Calculated properties

| formula | symmetry | case | method | remark | compression modulus [GPa] |
|---|---|---|---|---|---|
| In2Al3As4Sb | Imm2, No. 44 | - | r2SCAN | - | 64 |
| Ga3Al3As4Sb2 | P3m1, No. 156 | - | PET-OMAD-S (machine-learned potential) | - | 58 |
| Ti4IrRh3As4 | P-43m, No. 215 | - | r2SCAN | - | 174 |
| LaZnGe2 | P2_1/m, No. 11 | - | SevenNet-0 (machine-learned potential) | - | 70 |
| TaCoNiAl5 | Pmm2, No. 25 | - | r2SCAN | - | 151 |
| Re2SSe3 | P3m1, No. 156 | - | rev-vdW-DF2 | doubtful: it relaxed to a cell whose proportions differ from the given one's by over 8% | 44 |
| BaYSe2H | P4/mmm, No. 123 | fixed BaYSe2F cell | r2SCAN | - | 47 |
| Au3Sn | Pmmn, No. 59 | - | r2SCAN | - | 101 |
| Cd3Zn3S2Se4 | Cm | - | MACE-MPA-0 (machine-learned potential) | - | 50 |
| Ga2TeSe | P6_3mc, No. 186 | - | PET-MAD-S 1.6+D3(BJ) (machine-learned potential) | - | 29 |
| TiMnS8 | P422, No. 89 | - | LDA | - | 85 |
| PbBi2O6 | P-31m, No. 162 | - | PET-OMat-S (machine-learned potential) | - | 74 |
| LaPd6As | P4/mmm | - | MACE-MPA-0 (machine-learned potential) | - | 131 |
| TiPt3Cu2 | Cmmm, No. 65 | - | PBEsol | - | 230 |
| Ni7SnAl4 | P-3m1, No. 164 | - | r2SCAN | - | 167 |
| Y2BiSe | Fd-3m | - | PET-OMat-S (machine-learned potential) | - | 64 |